DFT results

## BaCaO2 (space group P4/mmm, No. 123)
PBEsol results
cell volume per atom: 17.9 Å³ per atom

## Cd2Zn2S3Se (space group Amm2)
PET-MAD-S 1.6 (machine-learned potential) results
formation energy: -0.88 eV atom⁻¹

## BaSiO3 (space group R-3m), -1.5% uniaxial strain along [1-100]
r2SCAN+D4 results
strain energy Es: 2.063 meV atom⁻¹
axial stress under uniaxial loading (tensile positive): -3.789 GPa

## Ba2LaRuO6 (space group R-3, No. 148), [11-20] axis strained uniaxially by +1%
HSE06 results
remark: not the ground state
net magnetic moment μ: 0.30 μ_B/atom

## Mn2GeSe4 (space group Cmmm, No. 65)
r2SCAN+rVV10 results
remark: not the ground state
net magnetic moment μ: 0.00 μ_B/atom

## Hf4RhGa (space group P4/mmm, No. 123)
SG4 results
cell volume per atom: 18.7 Å³ per atom

## Y3Al4Ge2 (space group P-62m)
SevenNet-l3i5 (machine-learned potential) results
compression modulus: 76 GPa

## Ta4Nb3 (space group P6/mmm, No. 191)
PBEsol results
cell volume per atom: 18.0 Å³ per atom